{"formula": "Y–Os pair (neutral atoms, isolated)", "case": "lowest electronic state found, relative to the separated-atom limit", "xc": "scalar-relativistic PBE0", "remark": "not checked against measurements", "interatomic potential energy U(r) at r = 0.35 Å [eV]": 9996.5, "interatomic potential energy U(r) at r = 0.4 Å [eV]": 6872.0, "interatomic potential energy U(r) at r = 0.45 Å [eV]": 4827.6, "interatomic potential energy U(r) at r = 0.5 Å [eV]": 3412.5, "interatomic potential energy U(r) at r = 0.6 Å [eV]": 1806.3, "interatomic potential energy U(r) at r = 0.7 Å [eV]": 1035.1}
{"formula": "an isolated pair of neutral N and Br atoms", "case": "lowest electronic state found, relative to the separate atoms", "xc": "scalar-relativistic MP2", "remark": "not checked against measurements", "interatomic potential energy U(r) at r = 0.125 Å [eV]": 11491.2, "interatomic potential energy U(r) at r = 0.15 Å [eV]": 8270.3, "interatomic potential energy U(r) at r = 0.2 Å [eV]": 4750.0, "interatomic potential energy U(r) at r = 0.25 Å [eV]": 3046.2, "interatomic potential energy U(r) at r = 0.4 Å [eV]": 990.8, "interatomic potential energy U(r) at r = 0.45 Å [eV]": 713.1}
{"formula": "C–Pb pair (neutral atoms, isolated)", "case": "lowest electronic state found, relative to the separated-atom limit", "xc": "scalar-relativistic ωB97M-V", "remark": "not checked against measurements", "interatomic potential energy U(r) at r = 0.2 Å [eV]": 7786.1, "interatomic potential energy U(r) at r = 0.25 Å [eV]": 4850.6, "interatomic potential energy U(r) at r = 0.3 Å [eV]": 3181.0, "interatomic potential energy U(r) at r = 0.35 Å [eV]": 2154.0, "interatomic potential energy U(r) at r = 0.4 Å [eV]": 1511.8, "interatomic potential energy U(r) at r = 0.45 Å [eV]": 1094.5}
{"formula": "Ag–Os pair (neutral atoms, isolated)", "case": "lowest electronic state found, relative to the separated-atom limit", "xc": "scalar-relativistic MP2", "remark": "not checked against measurements", "interatomic potential energy U(r) at r = 0.4 Å [eV]": 7981.0, "interatomic potential energy U(r) at r = 1 Å [eV]": 260.5}
{"formula": "Cl–Zn pair (neutral atoms, isolated)", "case": "lowest electronic state found, relative to the separated-atom limit", "xc": "scalar-relativistic LDA", "remark": "not checked against measurements", "interatomic potential energy U(r) at r = 1.8 Å [eV]": -1.660, "interatomic potential energy U(r) at r = 2 Å [eV]": -2.566}
{"formula": "an isolated pair of neutral Tc and Ba atoms", "case": "lowest electronic state found, relative to the separate atoms", "xc": "scalar-relativistic PBE0", "remark": "not checked against measurements", "interatomic potential energy U(r) at r = 0.8 Å [eV]": 655.5, "interatomic potential energy U(r) at r = 0.9 Å [eV]": 416.2, "interatomic potential energy U(r) at r = 1 Å [eV]": 266.9, "interatomic potential energy U(r) at r = 1.1 Å [eV]": 170.0, "interatomic potential energy U(r) at r = 1.2 Å [eV]": 108.9, "interatomic potential energy U(r) at r = 1.3 Å [eV]": 69.52}
{"formula": "Kr–Tl pair (neutral atoms, isolated)", "case": "lowest electronic state found, relative to the separated-atom limit", "xc": "scalar-relativistic PBE0", "remark": "not checked against measurements; lacks spin-orbit coupling, which matters here", "interatomic potential energy U(r) at r = 1.1 Å [eV]": 169.4, "interatomic potential energy U(r) at r = 1.2 Å [eV]": 112.6, "interatomic potential energy U(r) at r = 1.3 Å [eV]": 76.29, "interatomic potential energy U(r) at r = 1.4 Å [eV]": 52.46, "interatomic potential energy U(r) at r = 1.5 Å [eV]": 36.46, "interatomic potential energy U(r) at r = 1.6 Å [eV]": 25.55}
{"formula": "Se–Lu pair (neutral atoms, isolated)", "case": "lowest electronic state found, relative to the separated-atom limit", "xc": "scalar-relativistic LDA", "remark": "not checked against measurements", "interatomic potential energy U(r) at r = 1.4 Å [eV]": 30.11, "interatomic potential energy U(r) at r = 1.5 Å [eV]": 18.22, "interatomic potential energy U(r) at r = 1.6 Å [eV]": 10.03, "interatomic potential energy U(r) at r = 1.8 Å [eV]": 0.462, "interatomic potential energy U(r) at r = 2 Å [eV]": -3.853, "interatomic potential energy U(r) at r = 2.2 Å [eV]": -5.475}
{"formula": "Al–Bi pair (neutral atoms, isolated)", "case": "lowest electronic state found, relative to the separated-atom limit", "xc": "scalar-relativistic r2SCAN", "remark": "not checked against measurements; lacks spin-orbit coupling, which matters here", "interatomic potential energy U(r) at r = 1.6 Å [eV]": 11.35, "interatomic potential energy U(r) at r = 1.8 Å [eV]": 4.175, "interatomic potential energy U(r) at r = 2 Å [eV]": 0.832, "interatomic potential energy U(r) at r = 2.2 Å [eV]": -0.815, "interatomic potential energy U(r) at r = 2.4 Å [eV]": -1.569}
{"formula": "Ni–Tl pair (neutral atoms, isolated)", "case": "lowest electronic state found, relative to the separated-atom limit", "xc": "scalar-relativistic LDA", "remark": "not checked against measurements; lacks spin-orbit coupling, which matters here", "interatomic potential energy U(r) at r = 1 Å [eV]": 182.3, "interatomic potential energy U(r) at r = 1.1 Å [eV]": 115.8, "interatomic potential energy U(r) at r = 1.2 Å [eV]": 73.06, "interatomic potential energy U(r) at r = 1.3 Å [eV]": 45.69, "interatomic potential energy U(r) at r = 1.4 Å [eV]": 28.03, "interatomic potential energy U(r) at r = 1.5 Å [eV]": 16.47}
{"formula": "Kr–Os pair (neutral atoms, isolated)", "case": "lowest electronic state found, relative to the separated-atom limit", "xc": "scalar-relativistic Hartree-Fock", "remark": "not checked against measurements; lacks spin-orbit coupling, which matters here", "interatomic potential energy U(r) at r = 1.8 Å [eV]": 10.13, "interatomic potential energy U(r) at r = 2 Å [eV]": 5.165, "interatomic potential energy U(r) at r = 2.2 Å [eV]": 2.858, "interatomic potential energy U(r) at r = 2.4 Å [eV]": 1.742, "interatomic potential energy U(r) at r = 2.6 Å [eV]": 1.143, "interatomic potential energy U(r) at r = 2.8 Å [eV]": 0.770}
{"formula": "an isolated pair of neutral C and Ar atoms", "case": "lowest electronic state found, relative to the separate atoms", "xc": "scalar-relativistic CCSD(T)", "remark": "not checked against measurements", "interatomic potential energy U(r) at r = 1.4 Å [eV]": 4.464, "interatomic potential energy U(r) at r = 1.5 Å [eV]": 3.070, "interatomic potential energy U(r) at r = 1.6 Å [eV]": 2.161, "interatomic potential energy U(r) at r = 1.8 Å [eV]": 1.099, "interatomic potential energy U(r) at r = 2 Å [eV]": 0.548, "interatomic potential energy U(r) at r = 2.2 Å [eV]": 0.253}
{"formula": "Mg–S pair (neutral atoms, isolated)", "case": "lowest electronic state found, relative to the separated-atom limit", "xc": "scalar-relativistic ωB97M-V", "remark": "not checked against measurements", "interatomic potential energy U(r) at r = 1.5 Å [eV]": 5.717, "interatomic potential energy U(r) at r = 1.6 Å [eV]": 2.677, "interatomic potential energy U(r) at r = 1.8 Å [eV]": -0.697, "interatomic potential energy U(r) at r = 2 Å [eV]": -1.887}
{"formula": "Ar–Sc pair (neutral atoms, isolated)", "case": "lowest electronic state found, relative to the separated-atom limit", "xc": "scalar-relativistic r2SCAN", "remark": "not checked against measurements", "interatomic potential energy U(r) at r = 3 Å [eV]": 0.151, "interatomic potential energy U(r) at r = 3.25 Å [eV]": 0.090, "interatomic potential energy U(r) at r = 3.5 Å [eV]": 0.051}
{"formula": "Ne–Ba pair (neutral atoms, isolated)", "case": "lowest electronic state found, relative to the separated-atom limit", "xc": "scalar-relativistic Hartree-Fock", "remark": "not checked against measurements; the basis may hold a barely bound electron too tightly", "interatomic potential energy U(r) at r = 0.35 Å [eV]": 2806.9}
{"formula": "B–Nb pair (neutral atoms, isolated)", "case": "lowest electronic state found, relative to the separated-atom limit", "xc": "scalar-relativistic CCSD(T)", "remark": "not checked against measurements", "interatomic potential energy U(r) at r = 0.4 Å [eV]": 857.0, "interatomic potential energy U(r) at r = 0.45 Å [eV]": 619.4, "interatomic potential energy U(r) at r = 0.5 Å [eV]": 458.8, "interatomic potential energy U(r) at r = 0.6 Å [eV]": 266.9, "interatomic potential energy U(r) at r = 0.7 Å [eV]": 160.8, "interatomic potential energy U(r) at r = 0.8 Å [eV]": 96.56}